## Cr2Bi3 (#71)
r2SCAN+rVV10 results
highest magnetic moment on any atom: 3.41 μB
saturation magnetisation μ_0M_s: 0.00 T
unsigned degree of spin polarisation at EF: 0.00 %
ferromagnetic stabilization energy relative to the lowest competing magnetic order: -310 meV per magnetic atom

## tetragonal Fe3B (I-4)
DFT-r2SCAN results
density ρ: 7.50 g/cm3
formation energy ΔEcp relative to the most competing phases: 38 meV/atom
cohesive energy: 5.19 eV per atom
Fermi-level density of states: 0.50 per eV per atom
observed: density 7.3 g/cm³ (tetragonal)

## Mn2(NH3)(NH2)N (#2)
DFT-HSE06 results
calculated direct band gap: 1.50 eV

## Pt2TiO6 (#10)
DFT-HSE06 results
calculated energy band gap: 1.64 eV